When monoclinic YPd₃As₂ (yttrium palladium arsenide) (space group C2/m, monoclinic) is calculated with r2SCAN, the calculated E_gap is 0.0 eV.

We ran HSE06 on triclinic C₁₂H₁₀Cl₂NNaO₅ (space group P1̄, triclinic) and found that its calculated E_gap is 2.2 eV.

We ran HSE06 on rhombohedral AIS (space group R3̄m, rhombohedral) and found that its calculated E_gap is 0.9 eV. Experiment gives AgInS2 (phase not stated) a band gap of 1.95 eV.

When tetragonal Ba₄SbP₂ (space group I4̄2d, tetragonal) is calculated with HSE06, the calculated E_gap is 0.0 eV.

We ran HSE06 on triclinic C₁₆H₁₂N₂NiO₈S₄ (space group P1̄, triclinic) and found that its calculated E_gap is 2.6 eV.

We ran HSE06 on α-strontium metatantalate and found that its calculated E_gap is 4.9 eV. Measurements on SrTa2O6 (Pnma) find a band gap of 4.4 eV (orthorhombic).

We ran r2SCAN on orthorhombic Sr₄Pt₃P (strontium platinum phosphide) (space group Pmm2, orthorhombic) and found that its calculated E_gap is 0.0 eV.

When tetragonal CrMn₂AsN (space group I4̄2m, tetragonal) is calculated with HSE06, the calculated E_gap is 0.0 eV.

When trigonal BaLaIrO₆ (barium lanthanum iridium oxide) (space group P312, trigonal) is calculated with HSE06, the calculated E_gap is 0.4 eV.

When tetragonal Yb(NH₂)₂ (space group I4₁/amd, tetragonal) is calculated with HSE06, the calculated E_gap is 0.6 eV.

When NaLiTe (space group Pnma) is calculated with HSE06, the calculated E_gap is 3.2 eV.

We ran HSE06 on triclinic Mg₄FeO₅ (magnesium iron oxide) (space group P1̄, triclinic) and found that its calculated E_gap is 3.7 eV.

When rhombohedral Ba₂Hf₇O₁₆ (barium hafnium oxide) (space group R3̄, rhombohedral) is calculated with GW (G₀W₀@r2SCAN), the calculated E_gap is 6.1 eV.

We ran HSE06 on monoclinic Ce₂SCl₄ (space group C2/c, monoclinic) and found that its calculated E_gap is 4.1 eV.

When tetragonal AgIn₂AsTe₂ (space group I4̄m2, tetragonal) is calculated with HSE06, the calculated E_gap is 0.5 eV.

When orthorhombic Tl₃PaSe₄ (thallium protactinium selenide) (space group Cmmm, orthorhombic) is calculated with HSE06, the calculated E_gap is 0.9 eV.

We ran HSE06 on MgRuGe (space group P4/nmm) and found that its calculated E_gap is 0.0 eV.

When Ge2OF2 (space group C2/m) is calculated with GW (G₀W₀@r2SCAN), the calculated E_gap is 5.4 eV.

When V3AuC2 (space group P63/mmc) is calculated with r2SCAN, the calculated E_gap is 0.0 eV.

We ran HSE06 on Y4CuO7 (space group C2/m) and found that its calculated E_gap is 3.6 eV.

We ran HSE06 on La2Mo2O9 (space group P1) and found that its calculated E_gap is 4.2 eV.

When LaCeBr5 (space group P21/m) is calculated with r2SCAN+U, the calculated E_gap is 0.5 eV.

When cubic RaPb₃Br₈ (radium lead bromide) (space group Pm3̄m, cubic) is calculated with r2SCAN+rVV10, the calculated E_gap is 3.0 eV.

We ran HSE06 on monoclinic Tl₃MnSb₂Se₆ (space group C2/m, monoclinic) and found that its calculated E_gap is 0.0 eV.

When tetragonal YSbSe (space group I4/mmm, tetragonal) is calculated with r2SCAN+rVV10, the calculated E_gap is 0.0 eV.

When monoclinic C₁₆H₁₄N₈S₂ (space group P2₁/c, monoclinic) is calculated with HSE06, the calculated E_gap is 4.5 eV.

We ran HSE06 on monoclinic CeSc₃S₆ (cerium scandium sulfide) (space group P2₁/m, monoclinic) and found that its calculated E_gap is 1.4 eV.

We ran HSE06 on triclinic C₁₆H₁₅NOS (space group P1, triclinic) and found that its calculated E_gap is 2.9 eV.

When orthorhombic Cs₂RbCdF₅ (cesium rubidium cadmium fluoride) (space group Immm, orthorhombic) is calculated with HSE06, the calculated E_gap is 6.2 eV.

When monoclinic Ba₅LaSe₆ (barium lanthanum selenide) (space group C2/m, monoclinic) is calculated with r2SCAN+rVV10, the calculated E_gap is 0.0 eV.

We ran HSE06 on orthorhombic LiMgPtO₄ (lithium magnesium platinum oxide) (space group Imma, orthorhombic) and found that its calculated E_gap is 0.6 eV.

When rhombohedral Li₃Tl₂ intermetallic (space group R3̄m, rhombohedral) is calculated with r2SCAN, the calculated E_gap is 0.0 eV.